We ran G₀W₀@r2SCAN on berlinite (AlPO4) and found that its lowest direct Eg^QP (G0W0 from r2SCAN) is 9.79 eV and its difference between the direct and fundamental band gaps (G0W0 from r2SCAN) is 0.09 eV.

When HgZnF4 (P2/c) is calculated with G₀W₀@HSE06, the lowest direct HSE06+G0W0 bandgap is 5.87 eV and the minimum direct gap minus fundamental gap (G0W0 on HSE06) is 0.31 eV.

When MnCoIr2 (P4/mmm) is calculated with r2SCAN meta-GGA, the formation enthalpy is -0.16 eV per atom.

When NiSi2O6 (P4_2/mnm) is calculated with r2SCAN meta-GGA, the shear modulus μ is 182 GPa and the E is 452 GPa.

We ran PBEsol+DMFT at 600 K with a fixed double counting, paramagnetic on MnPdSb6 (Pn-3) (double counting: fixed, kelvin: 600) and found that its DMFT gap in the paramagnetic phase is 0.0 eV, its largest persistent on-site moment along one axis in the paramagnetic DMFT solution is 2.20 μB and its largest equal-time local moment ⟨m_z²⟩^(1/2) from dynamical mean-field theory (DMFT) is 2.76 μB.

When GaSi3N5 (C2/m) is calculated with r2SCAN meta-GGA, the net magnetization is 0.00 μ_B/atom.

We ran r2SCAN meta-GGA on Co4Al (I4/m) and found that its shear modulus μ is 71 GPa and its E is 188 GPa.

When LiAl2Cr3O6(CO3)2 (R-3) is calculated with r2SCAN meta-GGA, the calculated lowest direct bandgap is 2.99 eV.

When HgMoSe2 (P-6m2) is calculated with derived from AFQMC on cohesion (with the RPA's size correction), the correlation part of the cohesive energy is 3.36 eV per atom.

When Mg2HgO3 (P-3m1) is calculated with r2SCAN+rVV10, the net magnetization is 0.00 μ_B/atom.

When Cs3TlI4 (R-3m) is calculated with r2SCAN+rVV10, the shear modulus μ is 5 GPa and the E is 13 GPa.

We ran r2SCAN meta-GGA on the (001) surface of Co3NiAlSi3 (P21) (no spin) and found that its surface energy per unit area is 2.09 J/m2.

We ran r2SCAN meta-GGA on AgGeF3 (Pnma) and found that its density ρ is 4.78 g cm⁻³, its formation energy with respect to competing phases is 27 meV per atom and its cohesive energy (E_coh) is 3.80 eV per atom.

When Ca2MoO4 (Pbca) is calculated with r2SCAN+U, the B0 is 142 GPa.

We ran r2SCAN+U on Mg30CoAlO32 (P4/mmm) and found that its B0 is 168 GPa.

We ran r2SCAN+rVV10 on Ag2CoGe2Te5 (Pc) and found that its volume is 24.5 A^3/atom.